Os migration by the vacancy mechanism in V2AlC [P63/mmc] (on Al's site, paired with a vacancy of Al) was studied in r2SCAN, where its magnetic moment of Os (in the lowest state) equals 0 μB, its relaxation volume (in the lowest state) equals -2.2 Å³, its shortest Os-V distance (in the lowest state) equals 2.68 Å and its shortest Os-Al distance (in the lowest state) equals 2.76 Å. N bound to the Ni vacancy in nickel disilicide (NiSi2) [#225] was studied in PBEsol on rescaled r²SCAN geometries (remark: not checked against measurements), where its log10 of the vacancies per host atom needed to trap half of the N (100 °C) equals -16.6, its log10 of the vacancies per host atom needed to trap half of the N (400 °C) equals -9.4 and its log10 of the vacancies per host atom needed to trap half of the N (800 °C) equals -6.1. Within RPBE//rev-vdW-DF2, CHCNH2 adsorbed on Al/Cu-terminated θ-CuAl2(101) (remark: the same calculation in rev-vdW-DF2 missed its lab check on binding energies) is found to have a harmonic free energy of adsorption at 10 Pa (200 °C) of -0.44 eV, a harmonic free energy of adsorption at 10 Pa (300 °C) of -0.16 eV and a harmonic free energy of adsorption at 10 Pa (400 °C) of 0.12 eV. Within LAK on r²SCAN geometries, a Ga atom (bonded to 4 O; to 5 O without the defect; 2.13 Å from the defect) at an O vacancy holding one H (charge +1; as H on metal; the missing O was bonded to 3 Ga; nearest metals Ga at 1.8 Å, Ga at 2.1 Å, Ga at 2.4 Å, Ga at 3.2 Å and Ga at 3.5 Å) in amorphous-phase Ga2O3 (remark: such values missed their lab check; a learned potential made the glass) is found to have a quadrupole coupling C_Q of ⁷¹Ga of 18.3 MHz. Within HSE06 on r²SCAN geometries, a Ga atom (neighbours O at 1.81, 1.87, 1.88 and 1.94 Å; nearest metal Ga at 2.89 Å; 2.6 Å from the defect) at an O vacancy (charge +2; the missing O was bonded to 2 In and 1 Ga; nearest metals Ga at 2.6 Å, In at 2.6 Å, In at 2.8 Å, In at 3.2 Å and In at 3.4 Å) in amorphous In-Ga oxide (In:Ga = 2:1) (remark: such values missed their lab check; a learned potential made the glass; includes a lasting rearrangement of the glass) is found to have a quadrupole coupling C_Q of ⁷¹Ga of 34.2 MHz and a field-gradient asymmetry η of 0.29. Within HSE06, a Zn–Y defect pair (Zn_Al–Y_Al) in 2H-aluminium nitride (charge +1, spin 1, about C1 symmetry, nucleus: Zn with 4 N at 1.93 to 2.19 Å, part of the defect, 1.96 Å from the atom with the most spin) (remark: the isotropic part lacks core polarization) is found to have an isotropic ⁶⁷Zn hyperfine coupling a of -48.3 MHz and an axial ⁶⁷Zn hyperfine coupling b (A∥ = a + 2b) of 2.52 MHz. The band of the O-H stretch of hydrogen-bonded OH bonded to Si (one mode per cell) at the reacting site after the step O-H* + HfCl4 → O-HfCl3* + HCl on OH–Si(111) with one OH on every atop site (1.2 nm² cell) was studied in PBEsol (remark: an idealized termination; the product may have lower forms), where its mean length of the stretching bonds equals 0.990 Å. Within DD-RSH-CAM, an Ir dopant on an As site in alpha-diarsenic triselenide (on the 4e site with 3 Se neighbours at a mean 2.43 Å) is found to have a distance from the Ir atom to its nearest neighbour, Se (charge +2) of 2.43 Å, a displacement of the Ir atom from the lattice site (charge +2) of 0.92 Å, a distance from the Ir atom to its nearest neighbour, Se (charge +1) of 2.41 Å, a displacement of the Ir atom from the lattice site (charge +1) of 0.81 Å, a distance from the Ir atom to its nearest neighbour, Se (charge 0) of 2.42 Å and a displacement of the Ir atom from the lattice site (charge 0) of 0.71 Å.